compound & system & functional & remark & result \\
\hline
aluminium nitride (AlN) & O interstitial defect (O$_\text{i}$), charge 0, atom: O with 1 N at 1.47 Å and 2 Al at 1.73 to 1.83 Å, part of the defect & PBEsol ΔSCF on r2SCAN geometries & such values missed their lab check & core-level O 1s binding-energy shift (relative to O on N's site at charge +1) -1.09 eV \\
reaction P(O)H$_2$(g) → PH$_2$(g) + O(g) & - & PBE0-D3(BJ)//ωB97X-D3(BJ) & not checked against measurements & bond dissociation energy at 0 K 4.59 eV \\
low-density amorphous InGaZnO$_4$ (5.53 g/cm³) & Zn atom (bonded to 3 O and 1 H; to 4 O without the defect; 1.76 Å from the defect) at an O vacancy holding two H (charge 0; as two H on metals; the missing O was bonded to 1 In and 2 Ga; nearest metals Ga at 1.6 Å, In at 2.2 Å, Ga at 2.5 Å, Zn at 2.9 Å and Ga at 3.6 Å) & DFT-r2SCAN & not checked against measurements; a learned potential made the glass; with the core hole its sign may differ & initial-state Zn 1s binding-energy shift (relative to its element's mean in the defect-free film) 0.73 eV; initial-state Zn 1s binding-energy shift (relative to the same atom without the defect) 0.44 eV \\
amorphous InGaZnO_x (In/Ga/Zn molar ratio 4/2/3) & O atom (of a hydroxyl; neighbours In at 2.08 Å (which has 5 O), In at 2.10 Å (6 O); H at 1.013 Å; 1.01 Å from the defect) at interstitial H (charge -1; as a hydroxyl; nearest metals In at 2.6 Å, In at 2.7 Å, In at 2.8 Å, In at 2.8 Å and Zn at 3.1 Å) & HSE06 ΔSCF on r2SCAN geometries & a learned potential made the glass; it may ionize in a larger cell; metals trap two of the electrons, and in HSE06 such forms are almost never as stable as charge +1; includes a lasting rearrangement of the glass; without the cell's charged background, about 0.2 eV higher per unit of positive charge & core-level O 1s binding-energy shift (relative to its element's mean in the defect-free film) 0.63 eV \\
the reaction CH2NH* → CHNH* + H* on Si-terminated Mo3Si(110) & - & harmonic transition-state theory on RPBE//rev-vdW-DF2 & - & log10 of the forward rate constant in s⁻¹ (200 °C) 5.3; log10 of the forward rate constant in s⁻¹ (300 °C) 6.7; log10 of the forward rate constant in s⁻¹ (400 °C) 7.7; log10 of the backward rate constant in s⁻¹ (300 °C, per site at unit coverages) 11.0; log10 of the reaction probability per collision from the gas (300 °C) -3.6 \\
isolated system of one neutral arsenic atom and one neutral krypton atom & energetically most favorable electronic state identified & scalar-relativistic r2SCAN & - & energy of the next electron configuration found above the lowest (0.3 Å apart) 0.73 eV; energy of the next electron configuration found above the lowest (0.4 Å apart) 0.34 eV; energy of the next electron configuration found above the lowest (0.5 Å apart) 0.40 eV; energy of the next electron configuration found above the lowest (0.6 Å apart) 0.59 eV; energy of the next electron configuration found above the lowest (0.8 Å apart) 0.74 eV; energy of the next electron configuration found above the lowest (2.2 Å apart) 0.86 eV \\
gaseous SiClI2 & name: chlorodiiodosilyl radical & binary-encounter-Bethe (BEB) theory on Hartree-Fock orbitals with an ωB97M-V threshold & not checked against measurements & electron-impact ionization rate coefficient (Maxwellian electrons, kT = 2 eV) 7.4e-16 m³/s; electron-impact ionization rate coefficient (Maxwellian electrons, kT = 3 eV) 5.3e-15 m³/s; electron-impact ionization rate coefficient (Maxwellian electrons, kT = 5 eV) 3e-14 m³/s; electron-impact ionization rate coefficient (Maxwellian electrons, kT = 10 eV) 1.4e-13 m³/s \\
reaction WF$_4$Cl$_2$(g) → WF$_3$Cl$_2$(g) + F(g) & - & ωB97M-V//ωB97X-D3(BJ) & not checked against measurements & bond dissociation energy at 0 K 4.23 eV \\